* Co(acac)3 adsorbed on Co/Si-terminated CoSi(100) precovered with 2.6 CH3 per nm², 1.56 nm² cell, acac: acetylacetonate: RPBE//rev-vdW-DF2 (remark: the same calculation in rev-vdW-DF2 missed its lab check on clean surfaces) adsorption energy E_ads (negative = bound) 1.42 eV, change in E_ads with respect to the pristine surface (positive = less strongly bound) 0.62 eV
* GaP:Zn (F-43m, [Zn] = 1.5×10²¹ cm⁻³, 6.25% of the Ga sublattice), periodic array of neutral dopants, at the undoped r2SCAN lattice, no spin-orbit coupling: r²SCAN (remark: not checked against measurements) number of free holes contributed by each dopant atom 1
* reaction of PtF6 gas with 3 SiH4 gas to form solid platinum, 3 SiF2(g) and 6 H2(g): r2SCAN+rVV10//rev-vdW-DF2 (remark: this method missed its lab check, putting depositions too far uphill) reaction energy (electronic) -11.35 eV, Gibbs reaction energy at 200 °C, all gases at 1 bar each -14.81 eV, Gibbs reaction energy at 300 °C, all gases at 1 bar each -15.47 eV, Gibbs reaction energy at 400 °C, all gases at 1 bar each -16.14 eV
* initially bare monoclinic HfO2(-111), then modified (O replaced by 2 Br: 3.1 per nm²), recoil ejection of HfBr from the surface, kick along the outward normal to the group HfBr as a whole with ligands that it shared with its neighbours, which has 4 Hf-O, 1 Hf-Br and 1 Br-Hf bonds to the surface and whose Hf lies 2.50 Å below the highest atom, 1.31 nm² cell at 0 K, one trajectory after a recoil of 27.44 eV, the departing fragment being the kicked atoms with any ligands that hung on them, less any that have broken away: r2SCAN molecular dynamics height of the departing fragment above its starting position at 101.82 fs 3.54 Å, height of the departing fragment above its starting position at 123.02 fs 4.00 Å, height of the departing fragment above its starting position at 148.61 fs 4.52 Å, height of the departing fragment above its starting position at 177.53 fs 5.01 Å, height of the departing fragment above its starting position at 210.26 fs 5.54 Å, height of the departing fragment above its starting position at 239.96 fs 6.01 Å
* monoclinic ZrO2 [P2_1/c, no. 14], C in an interstitial position, net spin 1 μB at charge +3 and 0 μB at charge +2, in a metastable form at charge +3: DD-r2SCAN (remark: one charge is never the lowest (negative U)) generalized coordinate change ΔQ, charge states +3/+2 2.30 amu^½ Å, peak atomic displacement for the +3/+2 charge-state pair 0.20 Å
* a-In–Ga–Zn–O with cation ratio In:Ga:Zn = 1:1:4, O atom (of a hydroxyl; neighbours Zn at 2.03 Å (which has 4 O), Zn at 2.12 Å (5 O), In at 2.14 Å (5 O); H at 0.995 Å; 1.0 Å from the defect) at interstitial H (charge +1; as a hydroxyl; nearest metals Zn at 2.4 Å, Zn at 2.4 Å, Zn at 2.4 Å, Zn at 2.6 Å and In at 2.7 Å): HSE06 ΔSCF on r2SCAN geometries (remark: a learned potential made the glass; includes a lasting rearrangement of the glass; without the cell's charged background, about 0.2 eV higher per unit of positive charge) O 1s core-level binding energy shift relative to the O average in the defect-free film 0.97 eV
* single Al atom adsorbed on a free-standing buckled antimonene monolayer: r2SCAN+rVV10 + spin-orbit coupling (remark: such values missed their lab check) (+1/0) CTL above the VBM -0.35 eV, (+1/0) CTL below the CBM 1.58 eV, (+1/0) charge transition level relative to the vacuum level -5.15 eV, (0/−1) CTL above the VBM 0.89 eV, (0/−1) CTL below the CBM 0.35 eV, (0/-1) charge transition level relative to the vacuum level -3.92 eV
* reaction Ru(cymene)(chd)* → Ru(cymene)* + chd* on Ru(10-15) precovered with 5.9 O per nm², 1.69 nm² cell, chd: 1,3-cyclohexadiene, cymene: p-cymene: harmonic transition-state theory on optB88-vdW//rev-vdW-DF2 (remark: the same calculation in rev-vdW-DF2 missed its lab check on clean surfaces' barriers; the barrier may be far too high, as the path may not begin at the reactant's lowest pose; the layer rearranges into a higher form than its reference, and a lower one may exist; the search may have missed a lower arrangement of the layer; may be too fast, as any rise to the separated fragments isn't counted) log₁₀ of the reaction probability per gas-surface collision at 300 °C, without blocking by the layer 0.0
* HfZrO4 [Pc, no. 7], N in an interstitial position, net spin 1 μB at charge -2 and 0 μB at charge -3: r²SCAN (remark: one charge is never the lowest (negative U); the same atoms are lower as another defect; such values missed their lab check) emission FWHM at 0 K for electron capture in charge state -2 0.57 eV
* W(110) with one threefold-site O atom per two top-layer W atoms (2×1 periodicity), surface W atom (bonded to 2 O and 10 W, and to C of the adsorbate; 1.1 Å below the adsorbate-free surface's top heavy atom) beside the adsorbed product of the step ZnEt2 → ZnEt* + Et*, coverage 0.88 per nm²: PBEsol ΔSCF on r2SCAN+rVV10 geometries (remark: its lab check passed, but had no case like this; the product may have lower forms) W 4f7/2 core-level binding energy (CLBE, Fermi-level reference, aligned to one measured peak) 31.85 eV, E_B(W 4f7/2) − E_B(substrate W 4f7/2) 0.46 eV
* amorphous phase of InGaZnO4, reaction Zn-O + H2S → Zn-SH + H-O of one molecule with one Zn-O bond, at one 2 Å bond picked for a low transition state, with the attacked Zn bonded to 4 O, and the leaving O to 1 Ga, 2 Zn and 1 In at angles of 111°, 120° and 122° to the bond: rev-vdW-DF2 on r2SCAN+rVV10 geometries (remark: the same calculation in r2SCAN+rVV10 missed its lab check on reaction energies; a learned potential made the glass; other bonds change too; the search is unsure in glasses with a metal; the molecule falls apart with next to no barrier) reaction energy ΔE referenced to the isolated molecule and the bare glass, negative if favorable 0.62 eV
* exit-channel complex of the gas-phase WH(O)2Cl + SiH4 → WH2(O)2 + SiH3Cl ligand exchange, singlet: ωB97X-D3(BJ) ΔS with respect to the free reactants at 298 K and 1 bar -128.6 J/(mol K), sum of Hirshfeld atomic charges Σq over the fragment from reactant 1 -0.12 e